Calculated properties

clean TiN(100), reaction C4H10O3P* + H2O → BuPO3H2 + OH* at a full inhibitor layer of butylphosphonic acid (bound by BuPO3H2 → PC4H10O3* + ½ H2; 5.6 per nm²), 1.78 nm² surface unit cell; r²SCAN+rVV10; q_B(reacting H, TS) from Bader charge analysis 0.65 e
GaN(0001), with OH on three in four of the top Ga atoms and H2O on the rest, reaction MoF6 → MoF5* + F*, 1.05 nm² cell; r²SCAN+rVV10 (remark: other bonds change too; the polar slab has an unscreened field; the saddle may be that of another motion; the slab has a lower form); q_B(reacting H, TS) from Bader charge analysis 0.64 e; q_B(reacting O, TS) from Bader charge analysis -1.22 e; q_B(reacting Mo, TS) from Bader charge analysis 3.19 e
disordered RuO2/Ru(0001) with 3.8 OH nm⁻², a stand-in for ruthenium's native oxide, reaction O-H* + HfCl4 → O-HfCl3* + HCl at a full inhibitor layer of butanethiol (bound by BuSH + OH* → C4H9S* + H2O; 3.8 per nm²), less one molecule per cell,, 1.57 nm² surface unit cell; r²SCAN+rVV10 (remark: its electronic state is in doubt; one patch of a glass that a learned potential made; the reference layer relaxed to a lower form); q_B(reacting H, TS) from Bader charge analysis 0.45 e; q_B(reacting Hf, TS) from Bader charge analysis 2.53 e; q_B(reacting Cl, TS) from Bader charge analysis -0.48 e
amorphous HfO2 with 6.7 OH/nm², reaction O-H* + GaMe3 → O-GaMe2* + CH4 (GaMe3 = trimethylgallium) at a full inhibitor layer of butanethiol (bound by BuSH + OH* → C4H9S* + H2O; 3.3 per nm²), 1.19 nm² surface unit cell; r²SCAN+rVV10 (remark: one patch of a glass that a learned potential made); q_B(reacting H, TS) from Bader charge analysis 0.48 e; q_B(reacting Ga, TS) from Bader charge analysis 1.45 e; q_B(reacting C, TS) from Bader charge analysis -0.48 e
α-cristobalite SiO2(101) with 4.9 NH2 per nm², reaction N-H* + Hf(NEtMe)4 → N-Hf(NEtMe)3* + HNEtMe (Hf(NEtMe)4 = tetrakis(ethylmethylamido)hafnium), 1.63 nm² cell; r²SCAN+rVV10 (remark: the slab has a lower form; the surface is metastable, as it has a lower form); q_B(reacting H, TS) from Bader charge analysis 0.48 e; q_B(reacting Hf, TS) from Bader charge analysis 2.45 e
amorphous InGaZnO4 with 6.9 OH/nm², reaction O-H* + MoF6 → O-MoF5* + HF (with that O pulled off the surface in the product's settled form), 1.16 nm² surface unit cell; r²SCAN+rVV10 (remark: one patch of a glass that a learned potential made; other bonds change too; the slab has a lower form); q_B(reacting H, TS) from Bader charge analysis 0.70 e; q_B(reacting Mo, TS) from Bader charge analysis 3.09 e; q_B(reacting F, TS) from Bader charge analysis -0.78 e
Cu2O(100) with 5.6 bridging OH per nm² (a model of copper's native oxide), reaction C2H5O* + H2O → EtOH + OH* at a full inhibitor layer of ethanol (bound by EtOH + OH* → C2H5O* + H2O; 5.6 per nm²), 1.43 nm² cell; r²SCAN+rVV10; q_B(reacting H, TS) from Bader charge analysis 0.64 e
amorphous Si3N4 with 4.3 NH2 and 4.3 NH per nm², reaction [C9H21NO3Si]H* + Hf(NMe2)4 → [C9H21NO3Si]Hf(NMe2)3* + HNMe2 (Hf(NMe2)4 = tetrakis(dimethylamido)hafnium) at a full inhibitor layer of (3-aminopropyl)triethoxysilane (bound by APTES → SiC9H22NO3* + H*; 1.7 per nm²), 1.16 nm² cell; r²SCAN+rVV10 (remark: an unconfirmed saddle; one patch of a glass that a learned potential made; the reference layer relaxed to a lower form; the slab has a lower form); q_B(reacting H, TS) from Bader charge analysis 0.46 e; q_B(reacting Hf, TS) from Bader charge analysis 2.49 e